* lutetium gallium oxide (LuGaO<sub>3</sub>) in C2/m: r2SCAN meta-GGA d<sub>min</sub>(Ga–any atom) 1.837 Å
* scandium gallium oxide (Sc<sub>3</sub>GaO) in C2/c: r2SCAN meta-GGA d<sub>min</sub>(Ga–any atom) 2.845 Å